DFT results

With HSE06@PBE, we obtain for ordered BaHf0.5Zr0.5O3 (Fm-3m) (uniaxial [110] strain of +3%) a calculated direct band gap of 4.929 eV.
With PET-OMat-S (machine-learned potential), we obtain for GeSe2 (I-42d) (uniaxial [001] strain of +3%) an atomic volume of 30 A^3/atom.
With GFN1-xTB (tight binding), we obtain for In5P3As2 (R3m) (remark: without LO-TO splitting) a top zone-centre optical mode of 347 cm^-1.
With PBEsol, we obtain for Ni2Ge (P63/mmc) an average DOS within approximately ±0.2 eV of the Fermi level of 0.592 states/eV per atom.
With PBEsol, we obtain for Ba2NdNbO6 (C2/m) a magnetization M of 0.3 μB per atom.
Calculations on InGa3N4 (P3m1) with PET-MAD-S 1.6 (machine-learned potential) yield an atomic volume of 12 A^3/atom.
Calculations on TaNbAl6 (C2/m) (+0.8% uniaxial strain along [001]) with CHGNet 0.3.0 (machine-learned potential) yield an atomic volume of 16 A^3/atom.
Calculations on La2Pd3IrGa4 (P4mm) with PET-MAD-S 1.6 (machine-learned potential) (remark: without LO-TO splitting) yield a top zone-centre optical mode of 207 cm^-1.